Computed values

crystal	case	method	remark	result
InGaZnO₄ (amorphous, quench rate = 3 K/ps)	In atom (bonded to 5 O at 2.02 to 2.18 Å), defect-free, quenched sample 8	LAK on r2SCAN geometries	such values missed their lab check, which had only other elements; a learned potential made the glass	¹¹⁵In NMR quadrupolar coupling parameter C_Q 346 MHz
dissociation of adsorbed CH₂OH into adsorbed CHOH and H on Mo(110)	-	rev-vdW-DF2	not checked against measurements	energy change of the surface reaction, each species adsorbed on its own -0.22 eV